Relaxed structures from a DFT study of these cases:
- the reaction Ni(PF3)2* + PF3(g) → Ni(PF3)3* at the added Ni atom (originally bonded to 3 Ni) on Ni(111) with an adatom
- the reaction Ni(PF3)3* → Ni(PF3)3(g) at the added Ni atom (originally bonded to 3 Ni) on Ni(111) with an adatom
- the reaction Ni* + 3 PF3(g) → Ni(PF3)3(g) at the added Ni atom (originally bonded to 3 Ni) on Ni(111) with an adatom
- the etch reaction Ni(s) + 3 PF3(g) → Ni(PF3)3(g) of bulk Ni (Fm-3m)
- the added Ni atom (originally bonded to 3 Ni) carrying 2 PF3 on Ni(111) with an adatom
- the added Ni atom (originally bonded to 3 Ni) carrying 3 PF3 on Ni(111) with an adatom

They can include metastable forms and reference structures, such as a clean host or a free molecule. Learned potentials proposed many of the starting structures, and made any amorphous part.

A slab (9 F, 76 Ni and 3 P atoms, net moment 57.5 μB), relaxed in r2SCAN+rVV10 with the first 25 atoms held:
88
Lattice="12.2514 0 0 6.1257 10.61 0 0 0 25" pbc="T T F"
Ni 1.225 0.707 6
Ni 3.675 0.707 6
Ni 6.126 0.707 6
Ni 8.576 0.707 6
Ni 11.026 0.707 6
Ni 2.45 2.829 6
Ni 4.901 2.829 6
Ni 7.351 2.829 6
Ni 9.801 2.829 6
Ni 12.251 2.829 6
Ni 3.675 4.951 6
Ni 6.126 4.951 6
Ni 8.576 4.951 6
Ni 11.026 4.951 6
Ni 13.477 4.951 6
Ni 4.901 7.073 6
Ni 7.351 7.073 6
Ni 9.801 7.073 6
Ni 12.251 7.073 6
Ni 14.702 7.073 6
Ni 6.126 9.195 6
Ni 8.576 9.195 6
Ni 11.026 9.195 6
Ni 13.477 9.195 6
Ni 15.927 9.195 6
Ni 2.449 1.416 7.971
Ni 4.901 1.417 7.979
Ni 7.351 1.417 7.978
Ni 9.801 1.417 7.979
Ni 12.253 1.415 7.971
Ni 3.683 3.541 7.984
Ni 6.136 3.539 7.983
Ni 8.565 3.539 7.982
Ni 11.018 3.541 7.984
Ni 13.477 3.535 7.971
Ni 4.907 5.666 7.982
Ni 7.351 5.659 7.993
Ni 9.794 5.667 7.982
Ni 12.249 5.657 7.978
Ni 14.704 5.658 7.978
Ni 6.122 7.771 7.982
Ni 8.58 7.771 7.986
Ni 11.024 7.78 7.978
Ni 13.477 7.78 7.977
Ni 15.929 7.78 7.978
Ni 7.351 9.894 7.984
Ni 9.799 9.901 7.979
Ni 12.251 9.903 7.978
Ni 14.702 9.903 7.978
Ni 17.154 9.901 7.979
Ni 7.349 8.494 9.95
Ni 2.449 0.007 9.953
Ni 4.902 0 9.958
Ni 9.8 0 9.958
Ni 12.252 0.007 9.954
Ni 1.225 2.122 9.955
Ni 3.669 2.12 9.954
Ni 6.121 2.114 9.958
Ni 8.581 2.114 9.958
Ni 11.032 2.119 9.954
Ni 4.896 4.242 9.951
Ni 7.351 4.232 10.005
Ni 9.806 4.241 9.95
Ni 12.257 4.24 9.953
Ni 14.696 4.24 9.954
Ni 6.115 6.372 10.003
Ni 8.586 6.37 10.004
Ni 11.036 6.365 9.957
Ni 13.476 6.367 9.958
Ni 15.917 6.366 9.957
Ni 9.806 8.496 9.96
Ni 12.256 8.491 9.955
Ni 14.697 8.491 9.955
Ni 17.146 8.496 9.958
Ni 13.477 10.605 9.955
Ni 7.349 5.663 12.022
F 9.282 8.152 12.695
F 6.172 2.764 12.757
F 8.553 2.773 12.757
F 4.246 6.069 12.756
F 10.45 6.077 12.755
F 5.427 8.136 12.753
P 7.359 3.786 12.881
P 5.72 6.598 12.88
P 8.979 6.617 12.856
F 7.359 3.837 14.448
F 5.764 6.575 14.447
F 8.926 6.636 14.424

A slab (9 F, 76 Ni and 3 P atoms, net moment 57.5 μB), relaxed in r2SCAN+rVV10 with the first 25 atoms held:
88
Lattice="12.2514 0 0 6.1257 10.61 0 0 0 25" pbc="T T F"
Ni 1.225 0.707 6
Ni 3.675 0.707 6
Ni 6.126 0.707 6
Ni 8.576 0.707 6
Ni 11.026 0.707 6
Ni 2.45 2.829 6
Ni 4.901 2.829 6
Ni 7.351 2.829 6
Ni 9.801 2.829 6
Ni 12.251 2.829 6
Ni 3.675 4.951 6
Ni 6.126 4.951 6
Ni 8.576 4.951 6
Ni 11.026 4.951 6
Ni 13.477 4.951 6
Ni 4.901 7.073 6
Ni 7.351 7.073 6
Ni 9.801 7.073 6
Ni 12.251 7.073 6
Ni 14.702 7.073 6
Ni 6.126 9.195 6
Ni 8.576 9.195 6
Ni 11.026 9.195 6
Ni 13.477 9.195 6
Ni 15.927 9.195 6
Ni 2.449 1.415 7.97
Ni 4.9 1.417 7.98
Ni 7.349 1.417 7.98
Ni 9.8 1.417 7.978
Ni 12.252 1.415 7.97
Ni 3.683 3.541 7.984
Ni 6.136 3.539 7.981
Ni 8.565 3.539 7.982
Ni 11.017 3.541 7.984
Ni 13.476 3.535 7.971
Ni 4.908 5.667 7.981
Ni 7.35 5.659 7.995
Ni 9.792 5.666 7.983
Ni 12.248 5.657 7.978
Ni 14.703 5.657 7.979
Ni 6.122 7.77 7.982
Ni 8.579 7.769 7.984
Ni 11.024 7.779 7.978
Ni 13.476 7.78 7.978
Ni 15.928 7.779 7.978
Ni 7.35 9.893 7.984
Ni 9.798 9.901 7.979
Ni 12.25 9.903 7.978
Ni 14.701 9.903 7.978
Ni 17.153 9.901 7.979
Ni 4.894 4.242 9.949
Ni 2.448 0.006 9.954
Ni 12.251 0.006 9.953
Ni 1.224 2.121 9.955
Ni 3.668 2.119 9.954
Ni 6.119 2.114 9.961
Ni 8.579 2.113 9.959
Ni 11.031 2.119 9.953
Ni 7.35 4.229 10.003
Ni 9.804 4.241 9.951
Ni 12.255 4.24 9.954
Ni 14.696 4.239 9.954
Ni 6.114 6.371 10.006
Ni 8.583 6.369 10.009
Ni 11.034 6.366 9.957
Ni 13.475 6.367 9.958
Ni 15.916 6.366 9.957
Ni 7.349 8.492 9.951
Ni 9.804 8.495 9.958
Ni 12.254 8.49 9.955
Ni 14.696 8.49 9.955
Ni 17.146 8.496 9.958
Ni 11.026 10.609 9.959
Ni 13.474 10.604 9.955
Ni 15.924 10.609 9.959
Ni 7.34 5.642 12.023
F 6.166 2.734 12.751
F 8.545 2.752 12.754
F 4.235 6.062 12.754
F 10.444 6.076 12.758
F 5.431 8.122 12.757
F 9.239 8.13 12.761
P 7.348 3.761 12.878
P 5.713 6.581 12.879
P 8.964 6.588 12.879
F 7.345 3.81 14.445
F 5.756 6.554 14.447
F 8.916 6.557 14.446

A molecule (9 F, 1 Ni and 3 P atoms), relaxed in r2SCAN+rVV10:
13
pbc="F F F"
Ni 0.021 0 -0.007
P 0.362 0.207 2.017
F 0.942 -0.975 2.858
F -0.893 0.522 2.888
F 1.313 1.314 2.576
P -0.549 -1.831 -0.763
F 0.604 -2.791 -1.194
F -1.43 -1.939 -2.049
F -1.374 -2.832 0.109
P 0.185 1.631 -1.257
F -0.667 1.733 -2.563
F 1.593 1.886 -1.88
F -0.106 3.075 -0.735
